Calculations on Pb₂CdS₃ [I4/mmm] with SevenNet-0 (machine-learned potential) yield a bulk modulus of 41 GPa.
Calculations on Pt₂CoPdNi₄Si₄ [Amm2] (+1% biaxial strain in the (001) plane) with SOGGA11 yield a volume of 13.0 Å³/atom.
With r²SCAN, we obtain for BaAg2SnSe3Te [P1] a hole mass (harmonic mean over directions) of 0.373 m_e and a median energy of the optical transitions of 4.495 eV.
Calculations on Au₁₅AgSn₄ [P4/mmm] with LDA yield a density of states within about 0.4 eV of the Fermi level of 0.340 states/eV per atom.
Calculations on W₂Pb₂S₅Se₃ [P3m1] (at 0.5 GPa) with rev-vdW-DF2 (remark: doubtful: this method may have relaxed the cell to another structure than the given one) yield a volume of 21.3 Å³/atom.
With PET-OMat-S (machine-learned potential), we obtain for Y₃HfZn₂Al₆ [R3m] an elastic constant C44 of 61.79 GPa, a Poisson's ratio (Hill average) of 0.197, a longitudinal speed of sound in a polycrystal of 5.587 km/s, a transverse speed of sound in a polycrystal of 3.430 km/s and an elastic Debye temperature of 420.7 K.
Calculations on Sn₅STe₄ [Imm2] (+1.5% biaxial strain in the (100) plane) with N12 yield a volume of 31.6 Å³/atom.
Calculations on In₃Ga₃Se₄Te₂ [Cm] with rVV10 yield an energy of formation of -0.44 eV/atom.